Calculations on SrGe$_2$Te$_3$ [P$\bar{3}$m1] (lattice parameters set to SrSn$_2$Te$_3$ values) with r2SCAN (remark: without LO-TO splitting) yield a top zone-centre optical mode of 135 1/cm. Calculations on SrMg2Sn2 [I4/mmm] (+1.2% uniaxial strain along [110]) with PBEsol (remark: without LO-TO splitting) yield a top zone-centre optical mode of 246 1/cm. With HSE06, we obtain for the ruthenium aluminum germanide Ru$_4$Al$_3$Ge [P4/mmm] (lattice parameters set to Fe$_4$Al$_3$Ge values) (remark: doubtful: a control may not isolate what it is meant to, or may not be quite as described; without LO-TO splitting) a top zone-centre optical mode of 417 1/cm. With HSE06, we obtain for Pt2CdGa2 [P-3m1] (remark: without LO-TO splitting) a top zone-centre optical mode of 220 1/cm. With rVV10, we obtain for the hafnium tin sulfide HfSn$_2$S$_6$ [R$\bar{3}$] (remark: without LO-TO splitting) a top zone-centre optical mode of 311 1/cm. Calculations on TlCdBiCl6 [P312] with PET-OMAD-S (machine-learned potential) (remark: without LO-TO splitting) yield a top zone-centre optical mode of 242 1/cm. With r2SCAN, we obtain for SnGeS4 [I-4] (+4.5% biaxial strain in the (100) plane) (remark: without LO-TO splitting) a top zone-centre optical mode of 383 1/cm. Calculations on ThCr2Si2-type SrCo2Si2 [I4/mmm] with PBEsol (remark: without LO-TO splitting) yield a top zone-centre optical mode of 398 1/cm.